Computed values

| compound | symmetry | system | theory | remark | result |
|---|---|---|---|---|---|
| (11-20)-oriented trigonal AlYO₃ surface | No. 156 | 9.9 Å thick layer | PBEsol | - | average nearest-neighbor distance ⟨d_NN⟩ 1.856 Å; film thickness t from the outermost nuclear positions 10.16 Å; shortest nearest-neighbor distance 1.714 Å |
| (11-20)-oriented hexagonal Tl₂VCS surface | No. 187 | 5.2 Å thick layer | PBEsol | - | specific surface energy 0.63 J m-2 |
| Hf2TiC3 | I4/mmm | (001) surface, 13.5 Å film | PBEsol | doubtful | work function Φ 4.11 eV |
| hexagonal ordered W₀.₅Mo₀.₅O₂ | No. 187 | neutral Mo self-interstitial (Moᵢ), 24-atom supercell, elemental reference states | LDA | doubtful: it includes the strain energy of another functional's geometry | formation enthalpy 3.99 eV |
| Fe3Ni2 | R-3m | (0001) surface, 8.1 Å film | PBE | - | electronic density of states near the Fermi level (within about 0.2 eV) 1.273 states/eV per atom; spin polarization near the Fermi level -71.86 %; maximum spin magnetic moment on a single atom 3.038 Bohr magnetons |
| (100)-oriented rutile tin dioxide surface | - | 9.5 Å thick layer | PBEsol | - | average nearest-neighbor distance ⟨d_NN⟩ 2.033 Å; film thickness t from the outermost nuclear positions 9.278 Å; shortest nearest-neighbor distance 2.005 Å |
| trigonal hafnium ditelluride (HfTe₂) | No. 164 | atomically thin sheet, 2-layer-thick film | LDA | - | work function Φ 5.04 eV |
| (100)-oriented orthorhombic ordered Ga₀.₂Al₀.₈As surface | No. 44 | 4.1 Å thick layer | HSE06@PBE | - | calculated direct band gap 2.555 eV |
| monoclinic ordered PbS₀.₈Se₀.₂ | No. 12 | - | r2SCAN | - | formation energy -0.67 eV atom⁻¹ |
| (100)-oriented tetragonal NbCoNiSi₂ surface | No. 119 | 7.1 Å thick layer | PBE | - | work function Φ 4.66 eV |
| (001)-oriented orthorhombic Co₂NiSi₆ surface | No. 71 | 16.8 Å thick layer | LDA | - | work function Φ 5.15 eV |
| rhombohedral bismuth ferrite | - | Si atom occupying a Bi lattice site (Si_Bi), site fraction 1/6 | r²SCANh | doubtful | calculated width of the largest electronic gap close to E_F 1.244 eV |
| rhombohedral MoCoAl₁₀ | No. 148 | - | MACE-MPA-0 (machine-learned potential) | - | second-order elastic constant C44 48.96 GPa; Poisson's ratio (Voigt–Reuss–Hill average) 0.316 |
| (11-20)-oriented rhombohedral TaSiC₂ surface | No. 160 | 4.8 Å thick layer | PBE | - | work function Φ 4.24 eV |
| (11-20)-oriented rhombohedral ordered Sn₂.₅Ge₀.₅C₂ surface | No. 160 | 3.7 Å thick layer | LDA | - | calculated VBM–CBM gap 0.76 eV |
| tetragonal Ni₄MgMnSn₂ | No. 123 | - | r2SCAN | - | electronic density of states near the Fermi level (within about 0.4 eV) 0.532 states/eV per atom; spin polarization near the Fermi level -18.55 %; maximum spin magnetic moment on a single atom 3.919 Bohr magnetons |